Computed values

## cubic GaAs in F-43m, Ti_Ga at the As core of the 90° Shockley partial dislocation, Burgers vector 1/6⟨112⟩, line along ⟨110⟩, glide plane (111), core structure: glide set, with the double-period reconstruction, one defect per 16.0 Å of line
r2SCAN meta-GGA results
nearest-neighbor distance of Ti at the dislocation core, charge state -1: 2.35 Å
net atomic charge of Ti at the dislocation core from Löwdin population analysis, charge state -1: 0.88 e
Hirshfeld moment on the Ti atom at the dislocation core (q = -1): 0.18 μ_B
separation between the most favourable binding site and the centre of the dislocation core in charge state -1: 0.5 Å
ΔV/V (Voronoi) of its most favorable site in the clean core (q = -1): 3.0 %